{"formula": "SrPt4Sn2", "sg": "I4/mcm", "xc": "PBE", "magnetic moment [μB/atom]": 0.0}